- In5Ga2As7 (space group R3m), germanium substituting for gallium (site 1 of 2), x_Ge = 25%: PBEsol+D3 (remark: doubtful) net spin magnetisation per cell 0.117 Bohr magnetons, largest atomic spin magnetic moment 0.052 Bohr magnetons
- zinc-blende BeS (space group F-43m), Pd substituting for Be, 1 in 27: DFT-LDA (remark: doubtful: the moment doesn't fit the electron count, so bands are partly filled on this k-mesh) net spin magnetisation per cell 1.193 Bohr magnetons, largest atomic spin magnetic moment 0.460 Bohr magnetons
- Mg3Zn4S7 (space group Cm), neutral Mg vacancy (site 1 of 3), 42-atom cell: AM05+SOC (remark: doubtful: the moment doesn't fit the electron count, so bands are partly filled on this k-mesh) net spin magnetisation per cell 1.629 Bohr magnetons, largest atomic spin magnetic moment 0.210 Bohr magnetons, largest magnitude of the atomic orbital moment μL 0.005 Bohr magnetons
- CsScS2 (space group R-3m), lead substituting for scandium, 1 of 7 replaced: TM net spin magnetisation per cell 1 Bohr magnetons, largest atomic spin magnetic moment 0.163 Bohr magnetons
- MgIn2SnO6 (space group R3), neutral magnesium on the tin site, 40-atom simulation cell: r2SCAN meta-GGA net spin magnetisation per cell 2 Bohr magnetons, largest atomic spin magnetic moment 0.265 Bohr magnetons
- BaSi4O9 (space group P-6c2), iridium substituting for silicon (4-fold site), 1 of 8 replaced: MS1 net spin magnetisation per cell 0.999 Bohr magnetons, largest atomic spin magnetic moment 0.561 Bohr magnetons
- Cs2AgNbSe4 (space group Fddd), Sn substituting for Nb, 1 in 4: DFT-LDA net spin magnetisation per cell 0.996 Bohr magnetons, largest atomic spin magnetic moment 0.131 Bohr magnetons
- Cr3PtN (space group R-3m), O substituting for N, 1 in 7: r2SCAN meta-GGA (remark: doubtful: the cells may be in different spin or electronic states, so their differences needn't come from the stated change) net spin magnetisation per cell 49.15 Bohr magnetons
- CsHgFCl2 (space group P21/m), oxygen substituting for fluorine, 1 of 6 replaced: r2SCAN+D4 net spin magnetisation per cell 1 Bohr magnetons, largest atomic spin magnetic moment 0.847 Bohr magnetons
- Ga3VO7 (space group R3m), cadmium substituting for gallium, 1 of 9 replaced: WC net spin magnetisation per cell 1 Bohr magnetons, largest atomic spin magnetic moment 0.135 Bohr magnetons
- MgHgZn4Te6 (space group P3m1), gold substituting for magnesium, 1 of 4 replaced: r2SCAN meta-GGA (remark: doubtful: the moment doesn't fit the electron count, so bands are partly filled on this k-mesh) net spin magnetisation per cell 0.556 Bohr magnetons, largest atomic spin magnetic moment 0.091 Bohr magnetons
- Ba4N2HBr (space group R-3m), neutral barium-site vacancy (3-fold site), 32-atom simulation cell: r2SCAN+D3(BJ)-ATM net spin magnetisation per cell 2 Bohr magnetons, largest atomic spin magnetic moment 0.625 Bohr magnetons
- TaMo2ReSe8 (space group Pmm2), neutral molybdenum-site vacancy (site 1 of 2), 24-atom simulation cell: DFT (PBEsol) (remark: doubtful) net spin magnetisation per cell 0.000 Bohr magnetons
- MgMn2SnO6 (space group R3), N substituting for O (site 1 of 2), 1 in 24: r2SCAN+rVV10 net spin magnetisation per cell 31 Bohr magnetons, largest atomic spin magnetic moment 4.048 Bohr magnetons
- Mo2SSe2Te (space group P-6m2), P substituting for S, 25% P: rVV10 (remark: doubtful) net spin magnetisation per cell 0.141 Bohr magnetons, largest atomic spin magnetic moment 0.035 Bohr magnetons
- CdPbO3 (space group R-3), nitrogen substituting for oxygen, 1 of 18 replaced: optB88-vdW net spin magnetisation per cell 1.04 Bohr magnetons, largest atomic spin magnetic moment 0.844 Bohr magnetons
- Ba2LaTaO6 (space group R-3), platinum substituting for tantalum, 1 of 4 replaced: N12 net spin magnetisation per cell 1 Bohr magnetons, largest atomic spin magnetic moment 0.401 Bohr magnetons
- CdHg2S3 (space group I-4m2), neutral mercury-site vacancy, 30-atom simulation cell: DFT (PBEsol) (remark: doubtful) net spin magnetisation per cell 0.487 Bohr magnetons, largest atomic spin magnetic moment 0.036 Bohr magnetons
- Ni2SiO4 spinel, beryllium substituting for nickel, x_Be = 25%: r2SCAN+rVV10 net spin magnetisation per cell 6 Bohr magnetons, largest atomic spin magnetic moment 1.675 Bohr magnetons
- Li3BrI2 (space group Imm2), selenium substituting for iodine, 1 of 18 replaced: r2SCAN+rVV10 net spin magnetisation per cell 1 Bohr magnetons, largest atomic spin magnetic moment 0.562 Bohr magnetons
- CsCdTlCl6 (space group P312), neutral chlorine-site vacancy, 27-atom simulation cell: AM05 net spin magnetisation per cell 1 Bohr magnetons, largest atomic spin magnetic moment 0.291 Bohr magnetons
- TiSi3C4 (space group P3m1), tantalum substituting for titanium (site 2 of 2), x_Ta = 25%: DFT (PBEsol) (remark: doubtful) net spin magnetisation per cell 0.469 Bohr magnetons, largest atomic spin magnetic moment 0.089 Bohr magnetons
- MnAl (space group Pm-3m), hafnium substituting for manganese, 1 of 16 replaced: DFT (PBEsol) (remark: doubtful) net spin magnetisation per cell 25.74 Bohr magnetons
- thortveitite-type Y2Si2O7, silver substituting for silicon, 1 of 6 replaced: DFT (PBEsol) net spin magnetisation per cell 1 Bohr magnetons, largest atomic spin magnetic moment 0.227 Bohr magnetons